| formula | symmetry | system | theory | remark | substitution energy [eV] |
|---|---|---|---|---|---|
| CdZn3Se2Te2 | Amm2 | Sb substituting for Te (next to 2 Cd and 2 Zn), 1 in 8 | r2SCAN+D3(BJ) | doubtful: it includes the strain energy of another functional's geometry | 1.65 |
| YPdAl5 | P4/mmm | In substituting for Pd, 1 in 4 | HSE06 hybrid DFT | - | 4.41 |
| WMo$_2$Cr | No. 123 | Nb$_{\mathrm{Mo}}$, 1 in 16 | HSE06 hybrid DFT | - | -0.28 |
| SrNi$_2$Ge | No. 194 | Ag$_{\mathrm{Ni}}$, 1 in 16 | TM | doubtful: it includes the strain energy of another functional's geometry | 0.71 |
| Mg2Pt3Al | Cmmm | Li substituting for Mg (site 3 of 3), 1 in 12 | BEEF-vdW | - | 0.19 |
| Mo$_3$Cr | No. 123 | W$_{\mathrm{Mo}}$ (14-fold site), 1 in 24 | r2SCAN meta-GGA | - | -0.03 |
| SnGe$_2$Se$_2$Te | No. 156 | Bi$_{\mathrm{Ge}}$ (site 2 of 4), 1 in 12 | r2SCAN+SOC | doubtful: it includes the strain energy of another functional's geometry | 0.40 |
| Sr$_2$AgGa | No. 38 | Ba$_{\mathrm{Sr}}$ (next to 4 Ag and 3 Ga), 1 in 12 | r2SCAN meta-GGA | - | 0.11 |
| Ti$_7$Bi | No. 139 | Mn$_{\mathrm{Ti}}$ (next to 4 Bi and 8 Ti), 1 in 28 | SevenNet-0 (machine-learned potential) | - | 0.85 |
| Sn$_4$Ge$_2$S$_3$Te$_3$ | No. 6 | Sb$_{\mathrm{Te}}$ (next to 6 Sn), 1 in 6 | HSE06 hybrid DFT | doubtful: the cell isn't fully relaxed | 0.80 |
| ZnMoO4 | P2/c | Sn substituting for Mo, 1 in 4 | r2SCAN+rVV10 | - | 5.83 |
| Ga$_2$Al$_2$As$_3$Sb | No. 35 | Ge$_{\mathrm{As}}$ (site 1 of 2), 1 in 12 | LAK | doubtful: it includes the strain energy of another functional's geometry | 1.62 |
| InAl5N5As | P3m1 | Si substituting for N (site 1 of 5), 1 in 15 | HSE06 hybrid DFT | - | 4.21 |
| InGa$_2$P$_3$ | No. 6 | Te$_{\mathrm{P}}$ (site 6 of 6), 1 in 12 | r2SCAN+D4+SOC | doubtful | 1.46 |
| Hf$_3$S$_5$Te | No. 156 | Cl$_{\mathrm{S}}$ (site 3 of 5), 1 in 20 | rVV10 | - | 0.05 |
| TiIrSi | No. 62 | Sn$_{\mathrm{Ir}}$, 1 in 8 | DFT (PBEsol) | - | 2.94 |
| NbMoSn$_4$ | No. 140 | Pb$_{\mathrm{Sn}}$, 1 in 16 | r2SCAN+SOC | doubtful: it includes the strain energy of another functional's geometry | 0.50 |
| LaPt$_4$Zn | No. 216 | Ni$_{\mathrm{Pt}}$, 1 in 16 | r2SCAN meta-GGA | - | 0.47 |
| Sr2PtZn7 | C222 | Ni substituting for Zn (site 4 of 5), 1 in 21 | r2SCAN meta-GGA | doubtful | 0.36 |
| Ti$_2$Sn | No. 194 | Pb$_{\mathrm{Ti}}$ (11-fold site), 1 in 24 | r2SCAN meta-GGA | - | 3.00 |
| Sr2SnO4 | P42/ncm | W substituting for Sn, 1 in 4 | r2SCAN+rVV10 | - | 0.35 |
| BaSi2 | P4332 | Na substituting for Si, 1 in 16 | HSE06 hybrid DFT | doubtful: it includes the strain energy of another functional's geometry | 1.26 |
| La3YPt8 | Cm | Ni substituting for Pt (site 1 of 4), 1 in 24 | HSE06 hybrid DFT | - | 1.11 |
| CoPd$_3$Si$_4$ | No. 6 | Ni$_{\mathrm{Co}}$, 1 in 4 | WC | doubtful: it includes the strain energy of another functional's geometry | 0.14 |
| HgZnTe$_2$ | No. 156 | Sb$_{\mathrm{Te}}$ (next to 4 Hg), 1 in 16 | SevenNet-0 (machine-learned potential) | - | 0.40 |
| CaLa$_2$CoBi | No. 10 | Ba$_{\mathrm{La}}$, 1 in 12 | r2SCAN meta-GGA | - | 0.64 |
| keatite (SiO2) | P43212 | F substituting for O (site 1 of 3), 1 in 24 | r2SCAN meta-GGA | - | 2.56 |
| cubic MgO$_2$ | - | Se$_{\mathrm{O}}$, 1 in 32 | SOGGA | - | 3.15 |
| Sr$_2$AlNbO$_6$ | No. 225 | Ru$_{\mathrm{Nb}}$, 1 in 4 | r2SCAN meta-GGA | - | 6.88 |
| UGa$_3$ | No. 221 | Pb$_{\mathrm{Ga}}$, 1 in 24 | r2SCAN meta-GGA | doubtful: it includes the strain energy of another functional's geometry | 0.74 |
| LiMnSb | No. 129 | S$_{\mathrm{Sb}}$, 1 in 8 | DFT (PBEsol) | - | -1.10 |
| Fe$_3$Al | No. 123 | Mo$_{\mathrm{Fe}}$ (next to 4 Al and 10 Fe), 1 in 24 | r2SCAN meta-GGA | doubtful: it relaxed to a cell whose proportions differ from the given one's by over 8% | 0.81 |